| formula | symmetry | case | method | remark | result | observed |
|---|---|---|---|---|---|---|
| Gd2Cl3 | No. 12 | neutral Gd self-interstitial (Gd(i)), calculated in a cell of 30 atoms | hybrid DFT (HSE06) | doubtful: the run may have ended in a false, metastable or unconverged electronic or spin state | theoretical widest gap near the Fermi level 0.557 eV; net spin moment of the cell 92 μB; largest spin moment on one atom 7.112 μB | undoped Gd2Cl3 (C2/m): band gap 0.85 eV (electrical measurements) |
| Cu2HfTe3 | No. 2 | Ag at the Cu position (AgCu) (next to 1 Cu, 2 Hf and 4 Te), 1-in-8 replacement | optPBE-vdW | - | theoretical widest gap near the Fermi level 0.272 eV; theoretical gap between filled and empty levels 0.272 eV | - |
| Ca3AsClBr2 | No. 123 | - | HSE03 | - | theoretical widest gap near the Fermi level 2.377 eV; theoretical gap between filled and empty levels 2.377 eV | - |
| Cd4HgZnTe6 | No. 8 | neutral antisite Zn on the Cd sublattice (ZnCd) (site 2 of 4), calculated in a cell of 36 atoms | r²SCAN+D3(BJ)-ATM | - | theoretical widest gap near the Fermi level 0.834 eV; theoretical gap between filled and empty levels 0.834 eV | - |
| MgZnTe2 | No. 62 | neutral Te monovacancy (VTe) (next to 1 Mg and 3 Zn), calculated in a cell of 32 atoms | DFT (PBEsol) | - | theoretical widest gap near the Fermi level 1.515 eV; theoretical gap between filled and empty levels 1.515 eV | - |
| HgZn5S5Se | No. 156 | - | vdW-DF2 | - | theoretical widest gap near the Fermi level 0.845 eV; theoretical gap between filled and empty levels 0.845 eV | - |
| monoclinic Ga2S3 | No. 9 | Cd at the Ga position (CdGa) (site 2 of 2), 1-in-12 replacement | hybrid DFT (HSE06) | doubtful | theoretical widest gap near the Fermi level 2.026 eV; net spin moment of the cell 0.000 μB; largest spin moment on one atom 0.217 μB | undoped Ga2S3 (Cc): band gap 3.2 eV |
| delafossite CuAlO2 | R-3m | Ga substituting for Al, 1 in 7 | HISS | - | theoretical widest gap near the Fermi level 4.285 eV; theoretical gap between filled and empty levels 4.285 eV | - |
| 15R-ZnS | No. 160 | - | MS1 | - | theoretical widest gap near the Fermi level 2.763 eV; theoretical gap between filled and empty levels 2.763 eV | ZnS (phase not stated): band gap 3.8 eV (298 K) |
| Ge2SeTe | R3m | - | hybrid DFT (HSE06) | - | theoretical widest gap near the Fermi level 0.780 eV; theoretical gap between filled and empty levels 0.780 eV | - |
| Cs2ThCl6 | No. 225 | Ba at the Cs position (BaCs), 1-in-8 replacement | DFT (PBEsol) | - | theoretical widest gap near the Fermi level 4.977 eV; theoretical gap between filled and empty levels 0.000 eV | - |
| Cd7ZnS8 | No. 38 | - | SOGGA | - | theoretical widest gap near the Fermi level 1.041 eV; theoretical gap between filled and empty levels 1.041 eV | - |